a free-standing (001) film of 6 cation layers cut from tetragonal (P42/nmc) Hf0.5Zr0.5O2, indexed on a 3.6 × 3.6 × 5.2 Å cell, Hf and Zr in alternate planes, with 2 HF taken up on each face per 26 Å² cell by r2SCAN+rVV10 (remark: not checked against measurements; it may have no barrier to the lower form; only metastable) => interlayer relaxation between cation layers 1 and 2 relative to the bulk (numbered from the surface, averaged over both faces) 7.3 %, interlayer relaxation between cation layers 2 and 3 relative to the bulk (numbered from the surface, averaged over both faces) -1.1 %, interlayer relaxation between cation layers 3 and 4 relative to the bulk (numbered from the surface, averaged over both faces) -0.8 %
ScAl7N8 (Cm), interstitial P, an ordered alloy, in the growth that favours it most, with chemical potentials relative to the elements of -0.12 eV for P by r2SCAN with HSE06 band edges (remark: a lower state may be missing; the host itself is unstable; the chemical potentials are unsure; not checked against measurements) => E_f(q = 0, E_F = E_VBM) 5.91 eV, E_f(q = -1, E_F = E_VBM) 9.56 eV